DFT results

Q: What does r2SCAN+rVV10 give for Hf1 Na2 Te3 [C2/m, No. 12]?
A: The total magnetic moment per atom is 0.00 Bohr magnetons per atom.

Task: estimate the DFT (r2SCAN) result for Sr3Ru2O9 [P-1] (remark: the magnetic order is undecided).
Answer: total magnetic moment per atom 0.00 Bohr magnetons per atom